Simulation summary

Calculations on TaNbN2 (P4/mmm) with DFT (PBE) yield a B_0 of 320 GPa.

Calculations on SnCd₂GeO₆ (No. 146) with DFT (PBEsol) yield a B_0 of 169 GPa.

With optB88-vdW, we obtain for 1T-HfSe2 (P-3m1) a B_0 of 38 GPa.

With PET-OMat-S (machine-learned potential), we obtain for GaAl₂P₂As (No. 8) a B_0 of 73 GPa.